Calculations on a Co atom (in C10H10Co2O4; bonded to 4 C, and to 3 Rh of the surface) of reacted dicobalt hexacarbonyl tert-butylacetylene (split into C10H10Co2O4 (on Rh) and 2 × CO (on Rh)) on pristine Rh(111) (coverage 1.01 × 10¹⁴ cm⁻²) with r²SCAN+rVV10 (remark: other products may be lower) yield a min. Co-C bond distance of 1.74 Å, a longest Co-C bond distance of 2.24 Å, a length of the shortest bond from cobalt to surface rhodium of 2.48 Å, a longest Co–Rh(surf) bond length of 2.71 Å and a z coordinate relative to the highest non-hydrogen atom of the slab without adsorbate of 2.1 Å.